Simulation summary

- ZnMoF6 in C2/m: r2SCAN+U+rVV10 cell volume per atom 12.7 A^3/atom